Simulation summary

r2SCAN with semicore states predicts that a Zn atom (bonded to 4 O at 1.93 to 2.08 Å) in amorphous InGaZnO4 of low density (5.24 g/cm³) (defect-free, quenched sample 5) (remark: such values missed their lab check; a learned potential made the glass) has a C_Q(⁶⁷Zn) of 21.0 MHz. r2SCAN on HSE06 geometries gives the V_Si–V_Ge pair in zincblende SiGe (space group #216) (an ordered alloy, charge -3, spin 1/2, about C1 symmetry, nucleus: Si with 4 Ge at 2.41 to 2.45 Å, 5.57 Å from the atom with the most spin) (remark: sensitive to the k-mesh; rough, as it's sensitive to the k-mesh; the isotropic part lacks core polarization) an isotropic hyperfine interaction with the ²⁹Si nucleus of -28.1 MHz and an anisotropic ²⁹Si hyperfine constant b (A∥ = a + 2b) of -3.55 MHz. DFT (r2SCAN) gives an As dangling bond (backed by one Al, one Ga and one In) with S in place of the As near the interface of Al2O3 on As-terminated In0.5Ga0.5As(001) (interface 2: In0.5Ga0.5As(001)/Al2O3, lower In0.5Ga0.5As face, As termination, 0.8 Å into In0.5Ga0.5As) (remark: one site in one model; shallow levels aren't counted) a stable charge state for E_F from E_V to E_C in In0.5Ga0.5As of 0.00 e. transition-state theory on r2SCAN+rVV10 predicts that the reaction Ge2H6 → GeH2(GeH3)* + H* (opening one of the surface's Si-O bonds) on SiO2 (amorphous, dried, strained exposed Si, 1.4 free OH/nm²) (10 Pa gas pressure, 1.45 nm² cell) (remark: this method missed its lab check on sticking probabilities; one patch of a glass that a learned potential made; the product can fall back, so it assumes a further step that takes 1 s; the slab has a lower form) has a log10(r_net / s⁻¹) per site at 150 °C, competing reactions neglected of -2.9, a log10(r_net / s⁻¹) per site at 250 °C, competing reactions neglected of -3.9, a log10(r_net / s⁻¹) per site at 350 °C, competing reactions neglected of -5.3 and a log10(r_net / s⁻¹) per site at 450 °C, competing reactions neglected of -6.3. PBE0-D3(BJ)//ωB97X-D3(BJ) gives the gas-phase ion-pair formation e⁻ + CF3C≡CH → CF3CC⁺ (rearranged) + H⁻ + e⁻ (parent molecule: 3,3,3-trifluoropropyne) (remark: not checked against measurements) an E_th (thermochemical, 0 K) of 15.09 eV. r2SCAN+rVV10 predicts that a parallel bilayer of InSe midway between AbbA BccB and AbbA CaaC stacking (at -4% biaxial strain, sites lettered from the bottom, anions in capitals) (remark: not checked against measurements) has a stacking energy relative to AbbA BccB of 14.43 meV per unit cell and a vertical separation between the closest atomic planes of neighboring layers of 3.305 angstrom. transition-state theory with Eckart tunneling on CCSD(T)//ωB97X-D3(BJ) predicts that the gas-phase oxidative addition RhCp + NH3 → RhH(NH2)Cp (remark: the same calculation in ωB97M-V missed its lab check on rates; needs a change of spin, so may be far slower; may be far slower at low pressure; its basis overbinds saddles with such heavy atoms, so the barrier is probably too low) has a log10 of the triplet-channel high-pressure limiting rate coefficient in cm³ molecule⁻¹ s⁻¹ at 100 °C of -13.1, a log10 of the triplet-channel high-pressure limiting rate coefficient in cm³ molecule⁻¹ s⁻¹ at 200 °C of -13.0, a log10 of the triplet-channel high-pressure limiting rate coefficient in cm³ molecule⁻¹ s⁻¹ at 300 °C of -12.8 and a log10 of the triplet-channel high-pressure limiting rate coefficient in cm³ molecule⁻¹ s⁻¹ at 400 °C of -12.7. r2SCAN+rVV10 predicts that the band of the Si-H stretch of SiH2 bonded to Ge and Si (2 modes per cell) at the reacting site after the step Si2H6(g) → Si2H5* + H* (at two bonded surface atoms (bare Ge and bare Ge)) on otherwise hydrogen-covered germanium (110) face (1.4 nm² surface cell) (remark: the product may have lower forms) has an intensity-weighted harmonic frequency ΣI_iω_i/ΣI_i of 2165 cm⁻¹, a fundamental frequency in the Morse oscillator model of 2086 cm⁻¹ and a harmonic frequency of the deuterated isotopologue (D replacing H) of 1553 cm⁻¹. HISS gives interstitial H near the pseudomorphic Al0.25Ga0.75N/GaN(0001) interface (site in GaN, distance to interface 1 = 2.7 Å, GaN(0001) of Ga polarity next to Al0.25Ga0.75N, q = +1: bound to 1 N, q = -1: bound to 3 Ga) (remark: one site in one model; one charge is only metastable; its depth differs with its charge; the same calculation in HSE06 missed its lab check) a +1/0 trap level above the GaN valence band edge of 4.30 eV. r2SCAN+rVV10 with spin–orbit coupling gives Se on Mo's site in free-standing monolayer 2H-MoSe2 (remark: such values missed their lab check) an E(+/0) - E_VBM of -0.02 eV, an E_CBM - E(+/0) of 1.48 eV, a Fermi-level position of the +1/0 charge-state transition, with the vacuum level as zero of -5.50 eV, an E(0/-) - E_VBM of 1.00 eV, an E_CBM - E(0/-) of 0.47 eV and a Fermi-level position of the 0/-1 charge-state transition, with the vacuum level as zero of -4.48 eV. DFT (r2SCAN) predicts that (10-10) cleavage with H occupying interstitial sites on the fracture plane in N4 Si3 (space group #176) (β-Si3N4-type structure, 9.06 H per nm² or 2 per primitive cell of the plane, neutral cell, cut between atomic planes 1.24 Å apart, with Si outermost on both sides, with H on the relaxed surface after cleaving) has a lower of the 2 different partial charges on hydrogen from Bader analysis of -0.69 e, a net Bader charge of hydrogen, the higher of its 2 different values of 0.44 e, a shortest H-N interatomic distance of 1.01 angstrom, a H height above the topmost host atom (lower of 2 distinct values) of 0.38 angstrom, a H height above the topmost host atom (higher of 2 distinct values) of 1.47 angstrom and a shortest H-Si interatomic distance of 1.48 angstrom. r2SCAN+rVV10 on rev-vdW-DF2 geometries predicts that an ordered monolayer of the thiol C4H10S (R-SH → RS* + ½ H2, R = butyl) on (111) face of bare iridium (molecular coverage 5.24 nm⁻², 1 per periodic cell) (remark: this kind of calculation missed its lab check; such changes were mostly too negative) has a ΔΦ of -2.31 eV. transition-state theory on HSE06-D3(BJ)//r2SCAN+rVV10 predicts that the reaction [C2H3O2]* + Ru(tmm)(CO)3 → [C2H3O2]Ru(tmm)(CO)2* + CO (Ru(tmm)(CO)3 = tricarbonyl(trimethylenemethane)ruthenium) at a full inhibitor layer of acetic acid (bound by AcOH + OH* → C2H3O2* + H2O; 5.7 per nm²) on OH-terminated wz-CoO(0001), 5.7 bridge-bonded OH per nm², a model for cobalt's native oxide (10 Pa gas pressure, 1.40 nm² cell) (remark: not checked against measurements; an unconfirmed saddle; with estimated vibrations) has a k_B T² d ln k/dT for the reaction from the adsorbed state at 250 °C of 2.23 eV, a log k (base 10, k in s⁻¹) for the surface reaction from the adsorbed state at 250 °C of -8.5, a base-10 logarithm of the reverse rate coefficient in s⁻¹ at 250 °C of 7.7 and a log10 of the reaction probability per surface collision at 250 °C of -23.0. CCSD(T)//ωB97X-D3(BJ) gives gaseous TaO2(OH) (name: hydroxodioxotantalum) (remark: not checked against measurements) a vertical ionisation energy (VIE) of 10.39 eV, an adiabatic ionization potential of 10.02 eV, a vertical first electron affinity of 2.21 eV, an adiabatic electron affinity E_ea of 2.37 eV and a vertical detachment energy (VDE) of the anion of 2.51 eV. r2SCAN+rVV10 gives a surface Ni atom (bonded to 4 Si, and to C of the adsorbate; 0.3 Å above the adsorbate-free surface's top heavy atom) beside intact adsorbed CO on pristine (010) facet of Pnma NiSi (smallest lattice constant b) (surface coverage 0.89 nm⁻²) (remark: the thin slab distorts; the surface is metastable, as it has a lower form) a minimum bond distance r_min(Ni–Si) of 2.26 angstrom, a longest Ni–Si bond length of 2.38 angstrom and a Ni–C bond length to the adsorbate of 1.79 angstrom. r2SCAN-D4//ωB97X-D3(BJ) predicts that the gas-phase dissociative ionization e⁻ + GeMe(NH2)3 → Ge(NH2)3⁺ + CH3 + 2 e⁻ (remark: not checked against measurements) has an E_th (thermochemical, 0 K) of 9.19 eV. r2SCAN with semicore states gives an In atom (bonded to 5 O at 2.04 to 2.35 Å) in amorphous In-Zn mixed oxide with a molar In-to-Zn ratio of 5:1 (quenched structure 2, no defects) (remark: such values missed their lab check, which had only other elements; a learned potential made the glass) a ¹¹⁵In C_Q of 288 MHz. harmonic transition-state theory on r2SCAN+rVV10//rev-vdW-DF2 predicts that the reaction CH3NCH2* + O* → CH3NCH* + OH* on Mo(111) (remark: the same calculation in rev-vdW-DF2 missed its lab check on barriers) has a 200 °C forward rate constant per site at unit coverages, log10(k/s⁻¹) of 2.7, a 300 °C forward rate constant per site at unit coverages, log10(k/s⁻¹) of 4.5, a 400 °C forward rate constant per site at unit coverages, log10(k/s⁻¹) of 5.8 and a lg(k_rev/s⁻¹) at 300 °C, site-normalised, unit coverages of 7.1. r2SCAN ΔSCF on r2SCAN+rVV10 geometries gives an O atom (in HOZn; bonded to H and Zn, and to Zn of the surface; accepting an H bond from O) of the adsorbed product of the step O-ZnEt* + H2O → O-Zn(OH)* + C2H6 (earlier: ZnEt2 binds at O-H and loses Et as C2H6) on hydroxylated (0001) slab of wurtzite ZnO (bridging OH: 5.6 nm⁻²) (surface coverage 0.92 nm⁻²) (remark: its lab check passed, but had no case like this; the slab has an unscreened polarization field; the slab's own field lowers the top's lines by roughly 0.2 eV against the substrate's; the product may have lower forms) an O 1s core ionization energy (relative to the vacuum level of the surface with no adsorbate, calibrated using one experimental peak) of 534.58 eV, an O 1s core-level shift with respect to the substrate line of 1.30 eV and an O 1s core-level shift excluding final-state screening, relative to the same line of the substrate of 0.20 eV. scalar-relativistic r2SCAN predicts that a single gas-phase pair of neutral O and Ru atoms (lowest electronic state found, classical scattering, repulsive part of the potential, O projectile on a stationary Ru target, lab-frame energy) (remark: not checked against measurements) has a S_n(E = 116 eV) of 66.8 eV Å², a S_n(E = 347 eV) of 127 eV Å², a S_n(E = 1158 eV) of 221 eV Å² and a S_n(E = 3475 eV) of 302 eV Å². TASK gives an N DB with three Ga back bonds near the Si3N4/GaN interfaces on the polar faces (1.0 Å deep in GaN, interface 2, N-face (000-1) GaN/Si3N4) (remark: one site in one model; the defect moves or rebonds away from this site; the same calculation in HSE06 failed its lab check on Si and SiC) a +1/-1 trap level above the GaN valence band edge of 0.81 eV. hybrid DFT (HSE06) predicts that the (212) twin boundary in rutile SnO2 (remark: not checked against measurements) has a specific grain boundary energy of 1.434 J m⁻². DFT (r2SCAN) gives the point defect O_i in Al1 Ru1 (space group #221) (isostructural with CsCl, 108 atomic sites per supercell) a highest eigenvalue of the force-dipole tensor of 14.2 eV. HSE06 on r2SCAN geometries predicts that an O atom (bonded to 3 In and 1 Zn; 3.05 Å from the defect) at interstitial H (charge -1; as H on metal; nearest metals Zn at 1.7 Å, Zn at 1.7 Å, In at 3.0 Å, In at 3.2 Å and Ga at 3.3 Å) in amorphous In-Ga-Zn oxide (In:Ga:Zn = 3:1:2) (remark: such values missed their lab check; a learned potential made the glass; the structure isn't a minimum in HSE06; usually not the lowest form at this charge; includes a lasting rearrangement of the glass) has a ¹⁷O quadrupole coupling C_Q (eQV_zz/h) of 1.50 MHz.